{"compound": "Be6BCl3F12", "space_group": "R3m", "system": "gap: G0W0", "method": "the Bethe-Salpeter equation (on r2SCAN's bands, from G0W0's gap)", "calculated energy of the lowest optically active exciton (with Eg from G0W0) [eV]": 6.89}